Calculated properties

Calculations on orthorhombic RuZnP [Pnma] with r2SCAN meta-GGA yield a nearest neighbours (Ru–P) of 2.30 Å and a nearest neighbours (Zn–P) of 2.57 Å. With r2SCAN meta-GGA, we obtain for tetragonal La₂CuAu₃Ge₄ [P4̄m2] a nearest neighbours (Au–Ge) of 2.53 Å, a nearest neighbours (Cu–Ge) of 2.57 Å and a nearest neighbours (La–Ge) of 3.35 Å. Calculations on monoclinic Os₂As₃P [Pm] with r2SCAN meta-GGA yield a nearest neighbours (Os–P) of 2.35 Å, a nearest neighbours (As–P) of 2.43 Å, a nearest neighbours (As–As) of 2.44 Å and a nearest neighbours (Os–As) of 2.44 Å. With r²SCAN+rVV10, we obtain for orthorhombic GdDyS₂Br₂ [Pmm2] a nearest neighbours (Dy–S) of 2.72 Å, a nearest neighbours (Gd–S) of 2.73 Å, a nearest neighbours (Dy–Br) of 2.81 Å and a nearest neighbours (Gd–Br) of 2.83 Å. Calculations on Rb2YNpS4 [P2/m] with r²SCAN+rVV10 yield a nearest neighbours (Y–S) of 2.77 Å, a nearest neighbours (Np–S) of 2.82 Å and a nearest neighbours (Rb–S) of 3.29 Å. Calculations on trigonal NaMgRuCl₆ [P3̄1c] with r2SCAN meta-GGA yield a nearest neighbours (Ru–Cl) of 2.38 Å, a nearest neighbours (Mg–Cl) of 2.50 Å and a nearest neighbours (Na–Cl) of 2.81 Å. Calculations on triclinic CuC₅N₂H₅I [P1̄] with r²SCAN+rVV10 yield a nearest neighbours (C–H) of 1.08 Å, a nearest neighbours (C–N) of 1.33 Å, a nearest neighbours (Cu–N) of 1.99 Å and a nearest neighbours (Cu–I) of 2.59 Å. With r²SCAN+rVV10, we obtain for C16H14BaO8 [C2/c] a nearest neighbours (H–O) of 0.97 Å, a nearest neighbours (H–C) of 1.08 Å, a nearest neighbours (C–O) of 1.22 Å, a nearest neighbours (C–C) of 1.39 Å and a nearest neighbours (Ba–O) of 2.71 Å. With r2SCAN meta-GGA, we obtain for monoclinic K₂Tc₃Se₆ [C2/c] a nearest neighbours (Se–Se) of 2.42 Å, a nearest neighbours (Tc–Se) of 2.48 Å and a nearest neighbours (K–Se) of 3.20 Å. With r2SCAN meta-GGA, we obtain for monoclinic Am₈Sb₃O₈ [C2/m] a nearest neighbours (Am–O) of 2.24 Å and a nearest neighbours (Am–Sb) of 3.28 Å. With r2SCAN meta-GGA, we obtain for YCu2Al3 [P6/mmm] a nearest neighbours (Cu–Al) of 2.53 Å and a nearest neighbours (Y–Cu) of 3.07 Å. With r²SCAN+rVV10, we obtain for In4IBr3 [Cmmm] a nearest neighbours (In–Br) of 3.24 Å and a nearest neighbours (In–I) of 3.40 Å.